{"formula": "hydroxylated (-111)-oriented monoclinic HfO2 surface with 2.3 × 10¹⁴ terminal and 2.3 × 10¹⁴ bridging OH per cm²", "case": "band of the bend of OH bonded to two Hf (mixed with the Hf-O stretch of OH bonded to two Hf; the 4th highest in wavenumber of 4 such; one mode per cell) at the reacting site after the step O-H* + O-Hf(OH)3* → (O)2Hf(OH)2* + H2O (earlier: HfCl4 binds at O-H and loses Cl as HCl, then H2O replaces the grafted group's Cl with OH, releasing HCl (three times)), 1.3 nm² cell", "xc": "r2SCAN+rVV10", "remark": "the product may have lower forms; less sure, as it couples to atoms that were held", "relative weight of the specified vibration in the band [%]": 43}
{"formula": "dried amorphous SiO2, with strained, exposed Si and 1.4 free OH per nm²", "case": "C atom (bonded to H, 2 C and Co; one of 5 alike) of intact adsorbed CoCp(CO)2, coverage 0.69 per nm²", "xc": "r2SCAN ΔSCF on r2SCAN+rVV10 geometries", "remark": "not checked against measurements; one small patch, and a learned potential made the glass; the surface is metastable, as it has a lower form; at best metastable, as a reacted form is lower", "core-level C 1s binding-energy shift (relative to C bonded to H, 2 C and Co in gaseous CoCp(CO)2) [eV]": 0.84, "initial-state part of the C 1s shift (relative to C bonded to H, 2 C and Co in gaseous CoCp(CO)2) [eV]": 1.59, "final-state (screening) part of the C 1s shift (relative to C bonded to H, 2 C and Co in gaseous CoCp(CO)2) [eV]": -0.75}